With r2SCAN+SOC, we obtain for Mg substituting for Mo in MoP (P3m1) (1 in 18) (remark: doubtful: it includes the strain energy of another functional's geometry) a substitution energy E_sub of 1.59 eV.

Calculations on CdSbSe₂I (C2/m) with PET-OMAD-S (machine-learned potential) yield a V/N of 27.9 Å^3/atom.

Calculations on MgLaSn (P6̄2m) with HSE06 yield an average DOS within approximately ±0.4 eV of the Fermi level of 0.668 states/eV per atom.

Calculations on Ni substituting for Cu in RhPtCuAl (F4̄3m) (1 in 8) with PBEsol yield an average DOS within approximately ±0.4 eV of the Fermi level of 0.535 states/eV per atom, a spin polarization near E_F of -11.17 % and a maximum local spin moment of 0.558 μ_B.

Calculations on the (010) surface plane of Pb₃SnS₄ (C2/m) (8.3 Å film) with MACE-MPA-0 (machine-learned potential) yield a surface energy of 0.17 J/m².

With r²SCAN, we obtain for the (100) surface of Mg2ScZn (I4/mmm) (9.0 Å film) a surface energy of 1.13 J/m².

Calculations on a neutral Mg interstitial in Mg4As3 (I-43d) (56-atom cell, Mg-rich) with MS0 (remark: doubtful: it includes the strain energy of another functional's geometry) yield a defect formation energy of -0.18 eV.

Calculations on the (100) surface of Mg2AgGaS4 (I-42m) (8.5 Å film) with SevenNet-0 (machine-learned potential) yield a surface energy of 0.82 J/m².

Calculations on NbRu₃ (I4/mmm) with SOGGA (remark: doubtful: it includes the strain energy of another functional's geometry) yield an E_form of -0.06 eV per atom.

Calculations on Ni₅Ge (Cmmm) with HSE06 yield a magnetic moment of 0.58 μ_B/atom.

Calculations on the (100) surface of Sr3Cr2O8 (C2) (8.6 Å film) with r²SCAN yield an EA of 3.91 eV.

Calculations on the (110) surface of CoGaGe (F-43m) (7.9 Å film) with BEEF-vdW yield an average DOS within approximately ±0.2 eV of the Fermi level of 0.717 states/eV per atom.

With rVV10, we obtain for a neutral vacancy on the Mo sublattice in WTiMo₂S₈ (Imm2) (24-atom cell, from the pure elements) (remark: doubtful: the cell, or its vacuum, may be too small for this result) a defect formation energy of 5.63 eV.

With MACE-MPA-0 (machine-learned potential), we obtain for TaWCr₂ (Fm3̄m) an incompressibility of 284 GPa.

Calculations on the (100) surface of BaAg2Al2 (I4/mmm) (4.4 Å film) with LDA (remark: doubtful: it includes the strain energy of another functional's geometry) yield a surface energy of 1.05 J/m².

With LDA, we obtain for Br substituting for Te in Li2PdTeO6 (R3) (1 in 4) a total spin magnetic moment of the cell of 0.999 μ_B and a maximum local spin moment of 0.155 μ_B.